{"compound": "La2WC2", "space_group": "P42/mnm, #136", "method": "r²SCAN", "unscreened plasma frequency [eV]": 2.53, "rms Fermi velocity ⟨v_F²⟩^(1/2) [×10⁵ m/s]": 2.71, "bulk resistivity × electron mean free path [×10⁻¹⁶ Ω m²]": 23.0, "smallest principal plasma frequency [eV]": 1.20, "largest principal value of ω_p [eV]": 2.98, "best-axis ρλ [×10⁻¹⁶ Ω m²]": 17.0}
{"compound": "Y2Ni3AgSi4", "space_group": "P-4m2", "method": "r²SCAN", "formation energy per atom [eV per atom]": -0.7}
{"compound": "YAgIn2", "space_group": "I4/mmm, #139", "method": "r²SCAN", "ρλ product along the least favorable axis [×10⁻¹⁶ Ω m²]": 30.5}
{"compound": "Li2V(AsO4)(CO3)", "space_group": "P21/m, #11", "method": "r²SCAN", "effective mass of holes in the b direction [mₑ]": 2.0}
{"compound": "Ni2P5O16", "space_group": "P2/c, #13", "method": "r2SCAN+U", "Ni 3d orbital occupancy per atom": 8.0, "E_F-referenced center of mass of the occupied Ni 3d partial DOS [eV]": -3.58, "P 3p orbital occupancy per atom": 1.1, "E_F-referenced center of mass of the occupied P 3p partial DOS [eV]": -5.97, "O 2p orbital occupancy per atom": 5.0, "E_F-referenced center of mass of the occupied O 2p partial DOS [eV]": -3.39}
{"compound": "Cs3Y3PuO8", "space_group": "R-3m, #166", "method": "r2SCAN+U", "EFG V_zz (Cs) [×10²¹ V/m²]": -20.5, "quadrupole asymmetry parameter for cesium": 0.30, "absolute value of the nuclear quadrupole coupling constant of cesium [MHz]": 1.70, "max. NQR freq. (Cs) [MHz]": 0.361, "EFG V_zz (Y) [×10²¹ V/m²]": 11.0, "quadrupole asymmetry parameter for yttrium": 0.00}
{"compound": "CrRu4Al3", "space_group": "P4/mmm, #123", "method": "r²SCAN", "Cr 3d orbital occupancy per atom": 4.9, "E_F-referenced center of mass of the occupied Cr 3d partial DOS [eV]": -2.40, "Ru 4d orbital occupancy per atom": 7.5, "E_F-referenced center of mass of the occupied Ru 4d partial DOS [eV]": -2.39, "Al 3p orbital occupancy per atom": 2.0, "E_F-referenced center of mass of the occupied Al 3p partial DOS [eV]": -3.72}
{"compound": "Ti3MnPd2Al3", "space_group": "P-62m, #189", "method": "r²SCAN", "magnetisation μ_0M [T]": 0.063, "DOS spin polarization at E_F [%]": 46}
{"compound": "Cu2Au5Zn5", "space_group": "C2/m, #12", "method": "r²SCAN", "CIELAB lightness L*": 87, "redness (a*)": 3, "b*": 9, "metric chroma C*_ab": 10}
{"compound": "Y3Ni2Al6", "space_group": "Im-3m", "method": "r²SCAN", "Y 4d orbital occupancy per atom": 2.2, "E_F-referenced center of mass of the occupied Y 4d partial DOS [eV]": -1.68, "Ni 3d orbital occupancy per atom": 8.8, "E_F-referenced center of mass of the occupied Ni 3d partial DOS [eV]": -2.20, "Al 3p orbital occupancy per atom": 2.3, "E_F-referenced center of mass of the occupied Al 3p partial DOS [eV]": -3.39}
{"compound": "K3Cr2VTe6", "space_group": "C2/m, #12", "method": "r2SCAN+rVV10", "Te 5s orbital occupancy per atom": 1.8, "E_F-referenced center of mass of the occupied Te 5s partial DOS [eV]": -10.89, "Te 5p orbital occupancy per atom": 4.8, "E_F-referenced center of mass of the occupied Te 5p partial DOS [eV]": -2.49}
{"compound": "TlScIn2Br6", "space_group": "R-3, #148", "method": "r2SCAN+rVV10", "computed bandgap [eV]": 2.7}
{"compound": "Hf3Ni2AuZn3", "space_group": "P-62m, #189", "method": "r²SCAN", "free-carrier plasma energy without interband screening [eV]": 3.74, "minimum principal-axis bare plasma energy ħω_p,min [eV]": 2.58, "lowest plasmon frequency [eV]": 14.29, "opaque-surface solar absorptance α_sol [%]": 44, "luminous transmittance of a 10 nm thick film [%]": 14, "width of the hyperbolic frequency range [eV]": 0.00}
{"compound": "NbPt12In3", "space_group": "P4/mmm, #123", "method": "r²SCAN", "abs. cross section per particle volume (small sphere in water, 400–700 nm) [μm²/μm³]": 10, "abs. cross section per particle volume (small sphere in water, 700–1350 nm) [μm²/μm³]": 2.7}
{"compound": "Na2Pt3O8", "space_group": "C2/m, #12", "method": "r²SCAN", "EFG V_zz (Na) [×10²¹ V/m²]": -0.49, "quadrupole asymmetry parameter for sodium": 0.77, "absolute value of the nuclear quadrupole coupling constant of sodium [MHz]": 1.23, "max. NQR freq. (Na) [MHz]": 0.671}
{"compound": "LiTl3S2", "space_group": "C2/m, #12", "method": "HSE06", "computed minimum direct energy gap [eV]": 2.03, "computed band gap with SOC [eV]": 1.43, "computed direct gap E_g,dir with spin-orbit coupling included [eV]": 1.94}